{"compound": "P63/mmc Ti (0001) on a P63/mmc Al5C3N (0001) substrate", "method": "r²SCAN+rVV10", "shortest distance across [Å]": 2.26, "interface dipole [eV]": 1.42}